DFT results

SnPt6Nb (P4/mmm), neutral V(Pt) defect (next to 4 Nb and 8 Pt), 32-atom supercell, referenced to the pure elements | DFT (PBEsol) | ΔE_f 1.69 eV
CaMg5Sc4 (P4/mmm), neutral Ca-on-Mg antisite (site 3 of 3), 40-atom cell, from the pure elements | PET-MAD-S 1.6 (machine-learned potential) | ΔE_f 1.19 eV
Ga4Cu3IrSr2 (P-4m2), neutral V(Sr) defect, 30-atom supercell, referenced to the pure elements | SevenNet-l3i5 (machine-learned potential) | ΔE_f 2.74 eV
Ti12ZnGa3 (P4/mmm), neutral Ti vacancy (site 2 of 5), 32-atom cell, from the pure elements | MACE-MPA-0 (machine-learned potential) | ΔE_f 1.93 eV
ordered Cd0.5Hg0.5Te (P3m1), neutral V(Te) defect (site 2 of 6), 36-atom supercell, referenced to the pure elements | MACE-MPA-0 (machine-learned potential) | ΔE_f 2.81 eV
SnIn5Y2 (Pbam), neutral In(Sn) defect, 32-atom supercell, referenced to the pure elements | r2SCAN+D3(BJ)-ATM | ΔE_f -0.06 eV
In3Pd4Mg (I4/mmm), neutral Pd(In) defect (8-fold site), 32-atom supercell, referenced to the pure elements | DFT (PBEsol) | ΔE_f 0.76 eV
MgY2GeO6 (R-3), neutral Ge-on-Mg antisite, 40-atom cell, from the pure elements | DFT-LDA (remark: doubtful: it includes the strain energy of another functional's geometry) | ΔE_f 5.01 eV
Ni7Zn (Fm-3m), neutral O interstitial, 32-atom cell, Ni-rich | r2SCAN meta-GGA (remark: doubtful) | ΔE_f 0.16 eV
Ca2Pt3CuAl4 (P-4m2), neutral Ca-on-Pt antisite (5-fold site), 30-atom cell, from the pure elements | rev-vdW-DF2 (remark: doubtful: it includes the strain energy of another functional's geometry) | ΔE_f 4.19 eV
Ge5Si2C (Cmm2), neutral Cu(i) defect, 32-atom supercell, referenced to the pure elements | DFT (PBEsol) | ΔE_f 0.87 eV
Sn3PbTe4 (Cmmm), neutral Te(Sn) defect (site 2 of 2), 32-atom supercell, referenced to the pure elements | MACE-MPA-0 (machine-learned potential) | ΔE_f 1.11 eV
ordered Ba0.75Sr0.25Mg (P4/mmm), neutral V(Mg) defect (8-fold site), 32-atom supercell, referenced to the pure elements | SCAN+rVV10 (remark: doubtful: it includes the strain energy of another functional's geometry) | ΔE_f 0.53 eV
Sc4YMgSe8 (R3m), neutral V(Se) defect (next to 4 Sc), 28-atom supercell, referenced to the pure elements | DFT-LDA (remark: doubtful: it includes the strain energy of another functional's geometry) | ΔE_f 4.76 eV
ordered In0.75Ga0.25P0.5As0.5 (Fmm2), neutral As(P) defect, 32-atom supercell, referenced to the pure elements | SevenNet-l3i5 (machine-learned potential) | ΔE_f 0.05 eV
SnGe7Si4 (Pm), neutral Ge vacancy (site 4 of 7), 24-atom cell, from the pure elements | TPSS (remark: doubtful: it includes the strain energy of another functional's geometry) | ΔE_f 2.32 eV